Relaxed structures from a DFT study of an adatom of F on free-standing monolayer WSe2 (2H) under 2% biaxial compression

They can include metastable forms and reference structures, such as a clean host or a free molecule. Learned potentials proposed many of the starting structures, and made any amorphous part.

A slab (FSe72W36, charge -1), relaxed in r2SCAN+rVV10:
109
Lattice="19.3992 0 0 -9.6996 16.8002 0 0 0 19" pbc="T T F"
Se 0.008 1.862 6.941
Se 3.227 1.861 6.939
Se 6.468 1.86 6.936
Se 9.701 1.863 6.944
Se 12.934 1.863 6.944
Se 16.166 1.861 6.937
Se -1.612 4.67 6.936
Se 1.617 4.659 6.947
Se 4.847 4.669 6.936
Se 8.083 4.665 6.941
Se 11.317 4.665 6.943
Se 14.551 4.666 6.942
Se -3.23 7.468 6.943
Se 0.003 7.466 6.947
Se 3.231 7.465 6.946
Se 6.464 7.468 6.943
Se 9.699 7.467 6.943
Se 12.934 7.468 6.943
Se -4.847 10.268 6.943
Se -1.614 10.268 6.947
Se 1.617 10.267 6.949
Se 4.848 10.267 6.947
Se 8.08 10.268 6.943
Se 11.316 10.268 6.942
Se -6.461 13.069 6.937
Se -3.232 13.07 6.947
Se 0.002 13.066 6.949
Se 3.233 13.066 6.949
Se 6.466 13.069 6.947
Se 9.694 13.068 6.937
Se -8.082 15.875 6.939
Se -4.855 15.869 6.947
Se -1.617 15.864 6.947
Se 1.618 15.864 6.948
Se 4.853 15.865 6.948
Se 8.089 15.87 6.947
W 0.012 0.005 8.643
W 3.222 0.006 8.643
W 6.465 -0.001 8.633
W 9.7 -0.001 8.635
W 12.935 -0.001 8.635
W 16.17 0 8.633
W -1.61 2.797 8.617
W 1.619 2.787 8.643
W 4.845 2.796 8.615
W 8.082 2.797 8.628
W 11.317 2.798 8.632
W 14.552 2.798 8.629
W -3.229 5.599 8.628
W 0.002 5.597 8.632
W 3.233 5.597 8.632
W 6.464 5.598 8.628
W 9.7 5.599 8.63
W 12.934 5.6 8.63
W -4.848 8.401 8.632
W -1.615 8.4 8.634
W 1.617 8.4 8.636
W 4.849 8.399 8.634
W 8.082 8.4 8.632
W 11.316 8.401 8.63
W -6.465 11.203 8.628
W -3.232 11.202 8.634
W 0.001 11.2 8.638
W 3.233 11.2 8.638
W 6.466 11.201 8.634
W 9.699 11.203 8.628
W -8.083 14.007 8.616
W -4.851 14.001 8.632
W -1.615 14 8.637
W 1.618 13.999 8.638
W 4.85 14 8.637
W 8.084 14.003 8.633
Se 0.008 1.863 10.34
Se 3.226 1.861 10.342
Se 6.454 1.869 10.315
Se 9.697 1.868 10.32
Se 12.937 1.868 10.321
Se 16.179 1.869 10.316
Se -1.612 4.655 10.315
Se 1.617 4.657 10.324
Se 4.846 4.653 10.314
Se 8.08 4.664 10.316
Se 11.317 4.667 10.319
Se 14.553 4.665 10.316
Se -3.232 7.463 10.32
Se 0.001 7.461 10.323
Se 3.233 7.461 10.322
Se 6.466 7.462 10.32
Se 9.7 7.466 10.319
Se 12.933 7.467 10.319
Se -4.852 10.27 10.32
Se -1.618 10.266 10.324
Se 1.617 10.265 10.327
Se 4.851 10.265 10.324
Se 8.086 10.269 10.32
Se 11.316 10.27 10.316
Se -6.475 13.076 10.315
Se -3.237 13.069 10.323
Se 0 13.067 10.327
Se 3.235 13.067 10.327
Se 6.471 13.069 10.324
Se 9.709 13.076 10.315
Se -8.082 15.876 10.342
Se -4.857 15.871 10.325
Se -1.62 15.869 10.323
Se 1.618 15.868 10.325
Se 4.855 15.869 10.324
Se 8.091 15.871 10.326
F 1.632 0.93 12.064

A slab (FSe72W36, charge -1), relaxed in r2SCAN+rVV10:
109
Lattice="19.3992 0 0 -9.6996 16.8002 0 0 0 19" pbc="T T F"
Se 0.001 1.865 6.842
Se -8.083 15.867 6.843
Se 8.084 15.867 6.844
Se 3.231 1.864 6.861
Se 6.467 1.864 6.864
Se 9.7 1.865 6.867
Se 12.933 1.864 6.863
Se 16.17 1.864 6.86
Se -1.615 4.666 6.858
Se 1.616 4.665 6.86
Se 4.849 4.666 6.864
Se 8.083 4.666 6.868
Se 11.317 4.666 6.868
Se 14.551 4.667 6.863
Se -3.232 7.467 6.866
Se 0 7.468 6.864
Se 3.232 7.466 6.867
Se 6.465 7.467 6.868
Se 9.699 7.467 6.868
Se 12.934 7.467 6.867
Se -4.849 10.268 6.866
Se -1.616 10.267 6.867
Se 1.616 10.267 6.867
Se 4.849 10.267 6.867
Se 8.081 10.267 6.864
Se 11.317 10.267 6.863
Se -6.465 13.067 6.859
Se -3.231 13.066 6.864
Se 0.001 13.066 6.867
Se 3.232 13.066 6.865
Se 6.467 13.067 6.861
Se 9.699 13.07 6.861
Se -4.85 15.866 6.86
Se -1.616 15.866 6.867
Se 1.618 15.865 6.867
Se 4.851 15.865 6.861
W 0.001 0 8.541
W -1.6 2.796 8.541
W 1.601 2.795 8.543
W 4.849 2.798 8.548
W 14.551 2.799 8.547
W 0 5.6 8.548
W 9.699 11.201 8.548
W -8.078 14.015 8.542
W -4.85 13.999 8.549
W 4.85 14 8.55
W 8.079 14.015 8.544
W -6.478 16.788 8.544
W 6.479 16.789 8.543
W 12.937 -0.001 8.552
W 8.082 2.797 8.555
W 11.319 2.798 8.555
W -3.23 5.598 8.551
W 3.231 5.597 8.552
W 6.464 5.599 8.555
W 9.7 5.6 8.556
W 12.936 5.6 8.554
W -4.848 8.401 8.555
W -1.615 8.4 8.554
W 1.616 8.399 8.555
W 4.848 8.4 8.556
W 8.082 8.402 8.555
W 11.317 8.402 8.554
W -6.467 11.203 8.552
W -3.232 11.201 8.555
W 0 11.2 8.556
W 3.233 11.201 8.555
W 6.467 11.203 8.553
W -1.617 13.999 8.555
W 1.618 13.999 8.556
W -3.236 16.798 8.553
W 0.001 16.798 8.556
Se 3.221 1.859 10.231
Se 6.46 1.864 10.241
Se 9.701 1.865 10.244
Se 12.941 1.865 10.241
Se 16.18 1.86 10.229
Se -1.61 4.654 10.237
Se 1.61 4.654 10.237
Se 4.845 4.661 10.241
Se 8.082 4.665 10.243
Se 11.319 4.665 10.243
Se 14.555 4.662 10.239
Se -3.231 7.463 10.242
Se 0 7.462 10.241
Se 3.231 7.462 10.243
Se 6.466 7.466 10.244
Se 9.7 7.468 10.243
Se 12.934 7.467 10.243
Se -4.852 10.27 10.242
Se -1.617 10.266 10.244
Se 1.617 10.266 10.244
Se 4.852 10.269 10.243
Se 8.085 10.273 10.241
Se 11.314 10.273 10.24
Se -6.473 13.078 10.238
Se -3.237 13.069 10.242
Se 0 13.067 10.245
Se 3.237 13.069 10.243
Se 6.474 13.078 10.238
Se 9.701 13.08 10.23
Se -4.863 15.866 10.238
Se -1.62 15.867 10.243
Se 1.622 15.867 10.243
Se 4.864 15.867 10.238
Se 0 1.836 10.255
Se -8.109 15.881 10.254
Se 8.11 15.882 10.253
F 0.033 0.026 12.158

A slab (FSe72W36, charge -1), relaxed in HSE06:
109
Lattice="19.3288 0 0 -9.6644 16.7392 0 0 0 19" pbc="T T F"
Se 0.008 1.855 6.937
Se 3.213 1.855 6.936
Se 6.443 1.854 6.932
Se 9.665 1.857 6.939
Se 12.886 1.857 6.939
Se 16.107 1.854 6.933
Se 1.611 4.643 6.942
Se 8.053 4.649 6.937
Se 11.276 4.648 6.939
Se 14.498 4.649 6.938
Se -1.606 4.652 6.932
Se 4.828 4.652 6.932
Se -3.219 7.441 6.939
Se 0.003 7.439 6.941
Se 3.219 7.439 6.941
Se 6.441 7.441 6.939
Se 9.664 7.44 6.939
Se 12.887 7.44 6.939
Se -4.83 10.231 6.939
Se -1.609 10.23 6.943
Se 1.611 10.23 6.944
Se 4.831 10.23 6.943
Se 8.052 10.231 6.939
Se 11.275 10.231 6.938
Se -6.438 13.021 6.933
Se -3.221 13.022 6.941
Se 0.001 13.019 6.944
Se 3.221 13.019 6.945
Se 6.442 13.022 6.942
Se 9.66 13.021 6.933
Se -8.054 15.818 6.936
Se -4.838 15.812 6.942
Se -1.612 15.807 6.941
Se 1.611 15.807 6.943
Se 4.834 15.807 6.942
Se 8.06 15.812 6.943
W 0.011 0.005 8.636
W 3.211 0.006 8.635
W 6.441 0 8.623
W 9.664 -0.001 8.626
W 12.887 -0.001 8.626
W 16.11 0 8.624
W -1.604 2.786 8.609
W 1.611 2.778 8.635
W 4.826 2.786 8.608
W 8.051 2.788 8.62
W 11.275 2.788 8.624
W 14.499 2.788 8.621
W -3.218 5.578 8.62
W 0.001 5.577 8.623
W 3.221 5.578 8.623
W 6.44 5.578 8.62
W 9.664 5.579 8.622
W 12.887 5.579 8.623
W -4.831 8.37 8.624
W -1.609 8.369 8.626
W 1.611 8.37 8.627
W 4.831 8.369 8.625
W 8.053 8.37 8.624
W 11.275 8.37 8.623
W -6.442 11.163 8.62
W -3.221 11.161 8.626
W 0.001 11.159 8.629
W 3.221 11.159 8.629
W 6.443 11.161 8.626
W 9.664 11.162 8.621
W -1.61 13.949 8.628
W 1.611 13.949 8.629
W 4.832 13.949 8.628
W -8.054 13.957 8.609
W -4.833 13.951 8.624
W 8.055 13.951 8.624
Se 0.008 1.855 10.33
Se 3.214 1.855 10.33
Se 6.43 1.862 10.303
Se 9.66 1.861 10.308
Se 12.89 1.861 10.308
Se 16.121 1.862 10.304
Se -1.606 4.637 10.303
Se 1.611 4.642 10.312
Se 4.828 4.637 10.302
Se 8.05 4.647 10.304
Se 11.275 4.649 10.307
Se 14.5 4.648 10.305
Se -3.22 7.436 10.308
Se 0.001 7.434 10.31
Se 3.221 7.434 10.31
Se 6.442 7.435 10.308
Se 9.664 7.439 10.307
Se 12.886 7.44 10.307
Se -4.835 10.232 10.308
Se -1.612 10.228 10.311
Se 1.611 10.228 10.314
Se 4.834 10.228 10.312
Se 8.057 10.232 10.308
Se 11.275 10.233 10.305
Se -6.451 13.03 10.303
Se -3.225 13.022 10.311
Se -0.001 13.02 10.314
Se 3.222 13.02 10.315
Se 6.447 13.022 10.311
Se 9.673 13.029 10.304
Se -8.053 15.818 10.331
Se -4.838 15.813 10.312
Se -1.615 15.811 10.31
Se 1.611 15.811 10.312
Se 4.837 15.811 10.311
Se 8.061 15.813 10.313
F 1.615 0.929 12.068

A slab (FSe72W36, charge -2, net moment 1 μB), relaxed in r2SCAN+rVV10:
109
Lattice="19.3992 0 0 -9.6996 16.8002 0 0 0 19" pbc="T T F"
Se 0.009 1.865 6.909
Se 3.225 1.865 6.909
Se 6.465 1.861 6.906
Se 9.701 1.866 6.91
Se 12.933 1.866 6.909
Se 16.168 1.861 6.906
Se -1.607 4.668 6.905
Se 1.617 4.655 6.905
Se 4.841 4.669 6.905
Se 8.088 4.667 6.912
Se 11.317 4.659 6.898
Se 14.546 4.667 6.911
Se -3.231 7.467 6.911
Se 0.004 7.468 6.913
Se 3.231 7.468 6.912
Se 6.465 7.467 6.911
Se 9.699 7.472 6.907
Se 12.934 7.471 6.908
Se -4.852 10.268 6.91
Se -1.608 10.27 6.917
Se 1.617 10.261 6.903
Se 4.843 10.27 6.915
Se 8.087 10.268 6.909
Se 11.316 10.264 6.896
Se -6.462 13.071 6.905
Se -3.232 13.069 6.914
Se 0.001 13.072 6.912
Se 3.233 13.071 6.913
Se 6.466 13.068 6.914
Se 9.697 13.071 6.905
Se -8.082 15.873 6.903
Se -4.858 15.871 6.917
Se -1.612 15.865 6.914
Se 1.616 15.859 6.899
Se 4.846 15.866 6.914
Se 8.093 15.87 6.917
W 0.02 0.005 8.613
W 3.214 0.005 8.613
W 6.465 0 8.601
W 16.168 0 8.6
W -1.609 2.796 8.587
W 1.617 2.792 8.612
W 4.843 2.796 8.587
W 8.078 2.795 8.596
W 11.317 2.801 8.599
W 14.555 2.797 8.596
W -3.228 5.599 8.596
W 0.014 5.594 8.6
W 3.22 5.594 8.6
W 6.462 5.6 8.596
W 9.716 5.599 8.597
W 12.918 5.598 8.597
W -4.847 8.401 8.598
W -1.616 8.398 8.601
W 1.617 8.403 8.603
W 4.851 8.4 8.601
W 8.081 8.402 8.598
W 11.316 8.407 8.597
W -3.233 11.201 8.601
W 0.019 11.2 8.604
W 3.217 11.198 8.604
W 6.468 11.2 8.601
W 9.713 11.198 8.595
W 12.92 11.198 8.595
W -8.082 14.01 8.586
W -4.848 14.001 8.6
W -1.616 14 8.603
W 1.616 14.007 8.604
W 4.851 13.999 8.603
W 8.083 14 8.6
W 0.016 16.793 8.601
W 3.217 16.794 8.601
Se 0.008 1.865 10.312
Se 3.225 1.864 10.312
Se 6.454 1.868 10.284
Se 9.698 1.869 10.288
Se 12.936 1.87 10.288
Se 16.179 1.868 10.283
Se -1.607 4.656 10.284
Se 1.617 4.655 10.303
Se 4.842 4.656 10.283
Se 8.087 4.666 10.28
Se 11.317 4.661 10.297
Se 14.547 4.667 10.281
Se -3.232 7.463 10.286
Se 0.001 7.465 10.29
Se 3.233 7.465 10.29
Se 6.467 7.463 10.286
Se 9.7 7.472 10.288
Se 12.933 7.471 10.287
Se -4.857 10.269 10.287
Se -1.611 10.268 10.287
Se 1.618 10.26 10.305
Se 4.846 10.268 10.288
Se 8.092 10.269 10.288
Se 11.316 10.265 10.296
Se -6.475 13.077 10.284
Se -3.235 13.068 10.289
Se 0 13.072 10.296
Se 3.234 13.071 10.295
Se 6.47 13.067 10.289
Se 9.709 13.077 10.283
Se -8.082 15.874 10.319
Se -4.859 15.871 10.292
Se -1.613 15.869 10.29
Se 1.617 15.863 10.305
Se 4.847 15.869 10.289
Se 8.093 15.87 10.291
F 1.618 0.925 12.104

A slab (FSe72W36, charge +1, net moment 2 μB), relaxed in HSE06:
109
Lattice="19.3288 0 0 -9.6644 16.7392 0 0 0 19" pbc="T T F"
Se 6.443 1.856 6.941
Se 9.662 1.86 6.939
Se 12.884 1.859 6.938
Se 16.102 1.856 6.936
Se 11.273 4.649 6.938
Se -1.61 4.657 6.937
Se 4.826 4.651 6.948
Se 8.052 4.652 6.941
Se 14.494 4.652 6.937
Se -3.221 7.442 6.94
Se 6.44 7.439 6.946
Se 9.66 7.442 6.941
Se 12.886 7.443 6.939
Se -4.833 10.232 6.941
Se -1.607 10.229 6.944
Se 1.612 10.225 6.948
Se 4.831 10.23 6.949
Se 8.053 10.232 6.945
Se 11.273 10.23 6.942
Se -6.44 13.021 6.941
Se -3.22 13.017 6.942
Se 0.001 13.018 6.944
Se 3.225 13.019 6.947
Se 6.445 13.02 6.95
Se 9.661 13.024 6.947
Se -4.834 15.81 6.945
Se -1.608 15.808 6.941
Se 1.612 15.805 6.942
Se 4.835 15.81 6.948
Se 0.002 1.859 6.96
Se 3.22 1.859 6.951
Se 1.611 4.642 6.96
Se 0.001 7.436 6.951
Se 3.222 7.438 6.952
Se -8.053 15.811 6.95
Se 8.061 15.813 6.957
W 3.222 0 8.637
W 9.667 0.001 8.627
W 12.883 0.003 8.629
W 16.11 0.001 8.637
W 4.839 2.789 8.631
W 8.052 2.791 8.626
W 11.274 2.788 8.624
W 14.493 2.792 8.625
W 17.695 2.803 8.617
W 0.001 5.576 8.64
W 3.218 5.58 8.641
W 6.442 5.577 8.631
W 9.665 5.582 8.626
W 12.882 5.582 8.624
W 16.104 5.582 8.626
W -4.831 8.372 8.627
W -1.614 8.37 8.632
W 1.611 8.367 8.637
W 4.834 8.37 8.635
W 8.051 8.371 8.63
W 11.274 8.368 8.626
W -6.445 11.161 8.627
W -3.22 11.157 8.629
W 0.003 11.16 8.632
W 3.22 11.16 8.635
W 6.443 11.158 8.635
W 9.666 11.162 8.631
W -8.049 13.944 8.631
W -4.828 13.949 8.629
W -1.611 13.949 8.629
W 1.612 13.946 8.631
W 4.835 13.95 8.635
W 8.051 13.953 8.639
W -3.219 16.736 8.629
W 0.012 -0.001 8.653
W 1.619 2.78 8.654
Se 0.023 1.846 10.321
Se 3.245 1.857 10.328
Se 6.449 1.856 10.316
Se 9.663 1.861 10.312
Se 12.883 1.863 10.313
Se 16.098 1.864 10.315
Se 4.835 4.647 10.321
Se 8.057 4.65 10.314
Se 11.274 4.649 10.311
Se -1.62 4.654 10.317
Se 1.61 4.653 10.333
Se 14.491 4.652 10.311
Se -3.226 7.44 10.316
Se -0.005 7.441 10.322
Se 3.224 7.442 10.325
Se 6.445 7.437 10.319
Se 9.664 7.44 10.314
Se 12.886 7.44 10.312
Se -4.834 10.23 10.314
Se -1.61 10.23 10.318
Se 1.61 10.229 10.322
Se 4.831 10.23 10.322
Se 8.057 10.23 10.319
Se 11.276 10.227 10.315
Se -6.438 13.017 10.317
Se -3.219 13.017 10.316
Se -0.001 13.02 10.317
Se 3.222 13.021 10.321
Se 6.442 13.017 10.323
Se 9.667 13.019 10.32
Se -8.04 15.791 10.327
Se -4.828 15.807 10.319
Se -1.607 15.809 10.315
Se 1.611 15.809 10.315
Se 4.828 15.813 10.319
Se 8.049 15.809 10.331
F 0.833 1.382 12.064

A slab (FSe72W36, net moment 1 μB), relaxed in HSE06:
109
Lattice="19.3288 0 0 -9.6644 16.7392 0 0 0 19" pbc="T T F"
Se 0 1.854 6.941
Se 3.216 1.854 6.938
Se 6.44 1.852 6.931
Se 9.664 1.851 6.929
Se 12.888 1.852 6.931
Se 16.112 1.854 6.938
Se -1.608 4.639 6.93
Se 1.607 4.639 6.93
Se 4.83 4.637 6.928
Se 8.053 4.638 6.926
Se 11.276 4.638 6.926
Se 14.499 4.637 6.929
Se -3.22 7.432 6.921
Se 0 7.43 6.925
Se 3.22 7.432 6.921
Se 6.442 7.428 6.921
Se 9.664 7.427 6.921
Se 12.887 7.428 6.922
Se -4.831 10.22 6.92
Se -1.61 10.222 6.921
Se 1.61 10.222 6.921
Se 4.831 10.22 6.92
Se 8.053 10.218 6.918
Se 11.276 10.218 6.918
Se -6.44 13.009 6.92
Se -3.221 13.013 6.923
Se 0 13.014 6.924
Se 3.221 13.013 6.923
Se 6.44 13.009 6.92
Se 9.664 13.01 6.918
Se -8.05 15.797 6.919
Se -4.835 15.804 6.93
Se -1.611 15.803 6.927
Se 1.611 15.803 6.928
Se 4.834 15.805 6.93
Se 8.05 15.798 6.919
W -1.609 2.792 8.631
W 1.609 2.792 8.631
W 4.831 2.78 8.619
W 8.053 2.781 8.614
W 11.276 2.781 8.614
W 14.498 2.78 8.619
W -3.221 5.576 8.611
W 0 5.574 8.615
W 3.221 5.576 8.61
W 6.442 5.57 8.61
W 9.664 5.57 8.609
W 12.886 5.57 8.61
W -1.611 8.364 8.608
W 1.611 8.364 8.608
W 4.832 8.361 8.606
W 8.053 8.36 8.605
W 11.275 8.36 8.605
W 14.497 8.361 8.606
W 6.443 11.149 8.604
W 9.664 11.148 8.603
W 12.886 11.149 8.604
W -3.222 11.152 8.607
W 0 11.152 8.608
W 3.221 11.152 8.606
W -4.833 13.94 8.609
W -1.611 13.942 8.61
W 1.611 13.942 8.61
W 4.833 13.94 8.609
W 8.051 13.935 8.605
W 11.277 13.935 8.605
W -6.447 16.731 8.618
W -3.222 16.731 8.615
W 0 16.731 8.614
W 3.221 16.731 8.615
W 6.447 16.731 8.618
W 9.664 16.708 8.601
Se 3.226 1.847 10.309
Se 16.103 1.847 10.31
Se 0 1.877 10.293
Se 6.444 1.851 10.302
Se 9.664 1.852 10.299
Se 12.884 1.851 10.302
Se 4.831 4.645 10.299
Se 8.053 4.643 10.297
Se 11.275 4.643 10.297
Se 14.498 4.645 10.299
Se -1.617 4.661 10.306
Se 1.617 4.661 10.306
Se -3.222 7.436 10.294
Se 0 7.437 10.296
Se 3.222 7.436 10.294
Se 6.443 7.433 10.292
Se 9.664 7.432 10.292
Se 12.886 7.433 10.292
Se -4.833 10.221 10.291
Se -1.611 10.223 10.293
Se 1.611 10.223 10.293
Se 4.833 10.221 10.291
Se 8.054 10.219 10.289
Se 11.274 10.219 10.289
Se -6.443 13.006 10.293
Se -3.222 13.01 10.294
Se 0 13.011 10.295
Se 3.222 13.009 10.294
Se 6.443 13.006 10.292
Se 9.664 13.005 10.289
Se -8.053 15.789 10.296
Se -4.833 15.797 10.298
Se -1.611 15.799 10.299
Se 1.61 15.799 10.299
Se 4.833 15.797 10.299
Se 8.053 15.789 10.296
F 0 2.772 12.082

A slab (FSe72W36, charge -1), relaxed in HSE06:
109
Lattice="19.3288 0 0 -9.6644 16.7392 0 0 0 19" pbc="T T F"
Se 0.002 1.859 6.936
Se 3.206 1.859 6.937
Se 6.436 1.859 6.933
Se 9.657 1.861 6.939
Se 12.879 1.861 6.939
Se 16.101 1.858 6.932
Se 1.604 4.647 6.943
Se -1.613 4.656 6.932
Se 4.821 4.656 6.933
Se 8.046 4.653 6.938
Se 11.268 4.652 6.939
Se 14.491 4.653 6.937
Se -3.226 7.445 6.939
Se -0.004 7.443 6.941
Se 3.212 7.443 6.942
Se 6.434 7.445 6.939
Se 9.657 7.444 6.939
Se 12.88 7.444 6.939
Se -4.837 10.235 6.939
Se -1.616 10.235 6.942
Se 1.604 10.234 6.944
Se 4.824 10.234 6.943
Se 8.045 10.235 6.939
Se 11.269 10.235 6.938
Se -6.445 13.026 6.933
Se -3.228 13.026 6.942
Se -0.006 13.023 6.944
Se 3.214 13.023 6.944
Se 6.436 13.026 6.942
Se 9.654 13.026 6.933
Se -8.06 15.823 6.937
Se -4.845 15.817 6.944
Se -1.62 15.811 6.942
Se 1.604 15.811 6.943
Se 4.827 15.811 6.941
Se 8.053 15.816 6.943
W 0.003 0.01 8.636
W 3.204 0.01 8.636
W 6.434 0.004 8.624
W 9.657 0.003 8.626
W 12.88 0.003 8.625
W 16.103 0.003 8.623
W -1.611 2.79 8.608
W 1.604 2.782 8.636
W 4.819 2.79 8.61
W 8.044 2.792 8.62
W 11.269 2.792 8.623
W 14.493 2.792 8.619
W -0.005 5.582 8.623
W 3.214 5.581 8.624
W 6.433 5.582 8.62
W 9.657 5.583 8.622
W 12.88 5.583 8.622
W 16.104 5.582 8.619
W -1.616 8.373 8.625
W 1.604 8.374 8.628
W 4.824 8.373 8.626
W 8.046 8.374 8.624
W 11.269 8.374 8.622
W 14.491 8.374 8.623
W -3.228 11.165 8.626
W -0.006 11.164 8.629
W 3.215 11.163 8.629
W 6.436 11.165 8.626
W 9.657 11.167 8.62
W 12.88 11.167 8.62
W -8.06 13.961 8.61
W -4.84 13.955 8.624
W -1.617 13.953 8.628
W 1.604 13.953 8.629
W 4.825 13.953 8.628
W 8.048 13.955 8.624
Se 0.001 1.86 10.331
Se 3.206 1.86 10.331
Se 6.423 1.866 10.304
Se 9.654 1.865 10.308
Se 12.883 1.865 10.307
Se 16.114 1.866 10.302
Se -1.613 4.641 10.302
Se 1.604 4.646 10.312
Se 4.821 4.641 10.304
Se 8.044 4.652 10.305
Se 11.269 4.653 10.307
Se 14.494 4.651 10.304
Se -3.227 7.439 10.307
Se -0.007 7.439 10.31
Se 3.215 7.439 10.311
Se 6.435 7.44 10.308
Se 9.658 7.443 10.307
Se 12.88 7.443 10.307
Se -4.842 10.236 10.308
Se -1.619 10.232 10.311
Se 1.604 10.232 10.314
Se 4.827 10.232 10.312
Se 8.05 10.236 10.308
Se 11.269 10.237 10.305
Se -6.458 13.033 10.304
Se -3.232 13.026 10.311
Se -0.008 13.024 10.314
Se 3.216 13.024 10.314
Se 6.44 13.026 10.311
Se 9.666 13.033 10.304
Se -8.061 15.822 10.331
Se -4.846 15.817 10.313
Se -1.622 15.815 10.311
Se 1.604 15.815 10.311
Se 4.83 15.815 10.31
Se 8.053 15.817 10.312
F 1.596 0.938 12.068

A slab (FSe72W36, charge +1), relaxed in rev-vdW-DF2:
109
Lattice="19.4298 0 0 -9.7149 16.8267 0 0 0 19" pbc="T T F"
Se 3.256 1.866 7.003
Se 6.482 1.871 7.009
Se 9.715 1.871 7.008
Se 12.947 1.87 7.009
Se 16.173 1.866 7.003
Se -1.625 4.692 7.003
Se 1.625 4.692 7.003
Se 4.857 4.674 7.018
Se 8.096 4.676 7.005
Se 11.333 4.676 7.006
Se 14.572 4.674 7.018
Se -3.242 7.484 7.009
Se 0 7.479 7.018
Se 3.242 7.484 7.009
Se 6.478 7.479 7.005
Se 9.715 7.479 7.005
Se 12.952 7.478 7.005
Se -4.858 10.283 7.007
Se -1.62 10.284 7.007
Se 1.619 10.284 7.007
Se 4.858 10.283 7.008
Se 8.097 10.282 7.005
Se 11.333 10.282 7.005
Se -6.474 13.082 7.008
Se -3.238 13.087 7.006
Se 0 13.088 7.007
Se 3.238 13.087 7.007
Se 6.474 13.082 7.009
Se 9.715 13.088 7.018
Se -8.084 15.878 7.003
Se -4.858 15.892 7.018
Se -1.619 15.892 7.006
Se 1.618 15.892 7.007
Se 4.857 15.892 7.019
Se 8.083 15.878 7.003
Se 0 1.869 7.076
W 3.233 0.003 8.725
W 6.483 0.003 8.717
W 9.715 0 8.714
W 12.947 0.003 8.717
W 16.196 0.003 8.725
W 4.869 2.797 8.722
W 8.098 2.808 8.715
W 11.332 2.808 8.715
W 14.561 2.797 8.722
W 1.699 2.851 8.725
W 17.731 2.851 8.725
W -3.238 5.623 8.722
W 0 5.604 8.725
W 3.237 5.623 8.722
W 6.482 5.612 8.716
W 9.715 5.609 8.712
W 12.948 5.612 8.716
W -1.625 8.417 8.717
W 1.625 8.418 8.717
W 4.861 8.414 8.715
W 8.096 8.413 8.712
W 11.334 8.413 8.712
W 14.569 8.414 8.715
W -3.238 11.218 8.714
W 0 11.217 8.713
W 3.238 11.218 8.714
W 6.478 11.214 8.715
W 9.715 11.212 8.716
W 12.952 11.214 8.715
W -8.084 14.016 8.722
W -4.857 14.015 8.717
W -1.62 14.023 8.713
W 1.619 14.023 8.713
W 4.857 14.015 8.717
W 8.084 14.016 8.722
W 9.715 16.734 8.725
Se 0 1.87 10.18
Se 3.275 1.862 10.445
Se 6.492 1.869 10.428
Se 9.715 1.87 10.42
Se 12.938 1.869 10.428
Se 16.155 1.862 10.445
Se -1.63 4.71 10.445
Se 1.63 4.71 10.445
Se 4.866 4.679 10.423
Se 8.099 4.676 10.422
Se 11.33 4.676 10.422
Se 14.564 4.679 10.423
Se -3.245 7.492 10.428
Se 0 7.489 10.422
Se 3.245 7.493 10.428
Se 6.48 7.481 10.422
Se 9.715 7.479 10.419
Se 12.949 7.481 10.422
Se -4.858 10.283 10.42
Se -1.619 10.287 10.423
Se 1.619 10.287 10.423
Se 4.857 10.283 10.42
Se 8.096 10.279 10.422
Se 11.334 10.279 10.422
Se -6.468 13.075 10.428
Se -3.235 13.086 10.422
Se 0 13.088 10.419
Se 3.234 13.086 10.423
Se 6.468 13.075 10.428
Se 9.715 13.078 10.423
Se -8.071 15.864 10.445
Se -4.849 15.887 10.422
Se -1.616 15.89 10.422
Se 1.615 15.89 10.423
Se 4.849 15.887 10.422
Se 8.07 15.865 10.446
F -0.003 1.873 11.997
